Computed values

crystal & symmetry & system & lab value & method & remark & result \\
\hline
triclinic Zr3CN2 & P-1 & O_{N} (site 1 of 3), sublattice concentration 1/8 & - & TPSS & - & density of states within about 0.4 eV of the Fermi level 0.283 states/eV per atom \\
orthorhombic CoCd3Se2S2 & Amm2 & - & - & PET-OMat-S (machine-learned potential) & - & transverse speed of sound in a polycrystal 1.880 km/s; elastic Debye temperature 212.9 K \\
rhombohedral Al2TeSe & R3m & nanosheet, 1-layer slab & - & HSE06 hybrid DFT & - & calculated smallest direct gap 2.776 eV \\
hexagonal TaZrLi & P63/mmc & (10-10) facet, 16.5 Å thick & - & optB88-vdW & doubtful: it includes the strain energy of another functional's geometry & surface energy 1.47 J/m2 \\
trigonal Zn3MgS2Se2 & P3m1 & Cd_{Zn} (next to 4 Se), sublattice concentration 1/12 & - & MACE-MPA-0+D3(BJ) (machine-learned potential) & - & substitution energy 0.42 eV \\
monoclinic SeS & C2 & - & SeS (phase not stated): density = 3.06 g/cm³ (273 K) & PBE+D3(BJ) & - & density 3.860 g/cm³; mean distance to the nearest neighbour 2.260 Å; lattice constant a 11.97 Å; β of the conventional cell 127.0 °; mean distance from Se to its 2 nearest neighbours 2.262 Å; mean distance from S to its 2 nearest neighbours 2.262 Å \\
rhombohedral Al5P3As2 & R3m & Sn_{As} (site 1 of 2), sublattice concentration 1/8 & - & DFT-LDA & doubtful: it includes the strain energy of another functional's geometry & substitution energy 2.29 eV \\
hexagonal PbGaTi6 & P-6m2 & Pb_{Ti}^{0} (site 2 of 2), 24-atom simulation cell & - & DFT (PBE) & - & mean outward shift of the defect site's first shell of neighbours 0.060 Å; largest shift of a host atom 0.150 Å \\
Si4H & - & nanosheet, Cl substituted for the outermost H atoms & - & DFT (PBEsol) & - & mean distance to the nearest neighbour 2.236 Å; height between the outermost atoms 14.39 Å; distance from a replaced site to the nearest atom of the rest of the film 2.069 Å \\
InGaN2 & P3m1 & neutral N vacancy (next to 3 Ga and 1 In), 36-atom cell & - & DFT-LDA & - & mean outward shift of the defect site's first shell of neighbours 0.016 Å; largest shift of a host atom 0.369 Å \\
tetragonal ZrHfN2 & I41/amd & Zr_{Hf}^{0}, 32-atom simulation cell & - & DFT (PBE) & - & density of states within about 0.4 eV of the Fermi level 0.305 states/eV per atom \\
rock-salt ScN & Fm-3m & (110) surface, 14.2 Å film & - & RPBE & - & density of states within about 0.2 eV of the Fermi level 0.047 states/eV per atom \\
CaC2-I & I4/mmm & (110) surface, 10.8 Å film & - & r2SCAN meta-GGA & - & electron affinity 3.34 eV \\
cubic Co & Fm-3m & (110) facet, 5.0 Å thick & - & DFT (PBE) & - & mean distance to the nearest neighbour 2.399 Å; distance between the film's outermost nuclei 3.450 Å; shortest distance between two atoms 2.399 Å \\
zinc-blende ZnS & - & (110) facet, 9.6 Å thick & bulk ZnS (zincblende, F-43m): band gap = 3.8 eV (direct) & PBEsol+D3 & - & calculated smallest direct gap 2.716 eV \\
O3-CoNaO2 & R-3m & - & - & DFT-LDA & - & calculated widest gap near the Fermi level 0.747 eV; calculated gap between filled and empty levels 0.747 eV \\
hexagonal ZrC & P63mc & Sn_{Zr} (site 1 of 3), sublattice concentration 1/18 & - & r2SCAN meta-GGA & - & lattice constant a 3.630 Å; lattice constant c 17.25 Å; mean distance from the doped site to its 4 nearest neighbours 2.219 Å; change in volume per atom 0.067 % \\
hexagonal NbTaN2 & P-6m2 & (11-20) facet, 8.8 Å thick & - & DFT (PBEsol) & - & mean distance to the nearest neighbour 2.139 Å; distance between the film's outermost nuclei 7.157 Å; shortest distance between two atoms 2.033 Å \\
tetragonal ZrHfBa2O6 & P4/mmm & - & - & DFT (PBE) & - & lattice constant a 4.218 Å; lattice constant c 8.438 Å \\
GaAl2PAs2 & P3m1 & - & - & DFT-LDA & - & calculated widest gap near the Fermi level 1.238 eV; calculated gap between filled and empty levels 1.238 eV \\
monoclinic GaRu2P & P21 & (001) facet, 9.7 Å thick & - & DFT (PBE) & - & work function 4.57 eV \\
cubic HgGa & P213 & (001) facet, 11.4 Å thick & - & DFT-LDA & doubtful: it includes the strain energy of another functional's geometry & surface energy 0.24 J/m2 \\
Cd5S2Se2Te & Imm2 & - & - & DFT (PBEsol) & doubtful: the gap is so narrow that the bands may be inverted & hole mass (harmonic mean over directions) 0.445 m_e \\
tetragonal Li2ClBr & P4/mmm & (110) facet, 10.7 Å thick & - & HSE06@PBE & - & calculated band gap 6.48 eV \\
rhombohedral Al4CuRu & R-3m & Cu_{Ru}^{0}, 24-atom cell, chemical potentials of the pure elements & - & SevenNet-0 (machine-learned potential) & - & defect formation energy 0.36 eV \\
Sc2GaAlO6 & R3 & Si substituting for Ga, 1 in 4 & - & PET-OMat-S+D3(BJ) (machine-learned potential) & - & substitution energy -1.25 eV \\
tetragonal Sc2YN3 & I4/mmm & (110) facet, 4.6 Å thick & - & DFT (PBEsol) & - & ionization energy 2.96 eV \\
cubic TiTa3 & Fm-3m & - & - & MACE-MPA-0 (machine-learned potential) & - & volume 17.9 Å³/atom \\
orthorhombic Zn3MgO4 & Amm2 & (010) facet, 11.9 Å thick & - & DFT (PBE) & - & surface energy 2.55 J/m2 \\
L12 Al3Hf & - & (111) facet, 16.4 Å thick & - & r2SCAN meta-GGA & doubtful: it includes the strain energy of another functional's geometry & surface energy 1.09 J/m2 \\
orthorhombic Bi2O2Te & Fmmm & - & - & MACE-MPA-0 (machine-learned potential) & - & volume 20.6 Å³/atom \\
rhombohedral Bi2Te3 & R-3m & nanosheet, 3 ML & Bi2Te3 (R-3m): electron affinity = 5.2 eV & PBE+rVV10L & - & electron affinity 4.57 eV \\